crystal  symmetry  theory  ⟨d⟩ from the Pt site to its 6 NNs [Å]
Pt4S5Se3  Cm  PBEsol  2.423
Pb3Pt2S4Se  Cm  PBE  2.473